DFT results

We ran DD-PBE0 on HSE06 geometries on antisite N on the Si sublattice in β-silicon nitride (charge -2, spin 1/2, about C1 symmetry, nucleus: N with 2 N at 1.42 to 1.43 Å, part of the defect and with the most spin) and found that its ¹⁴N isotropic hyperfine coupling constant is 39.2 MHz, its b(¹⁴N) in A∥ = a + 2b is 39.6 MHz, its quadrupolar coupling constant CQ for nitrogen-14 is 4.81 MHz and its Voronoi spin population of the atom is 0.659 electrons.